Simulation summary

Calculations on NaNdS2 (R-3m) with DFT-HSE06 (remark: 4f levels left out) yield a calculated smallest direct gap of 3.61 eV.
Calculations on Li2P2S6 (C2/m) with DFT-r2SCAN yield a calculated smallest direct gap of 2.49 eV.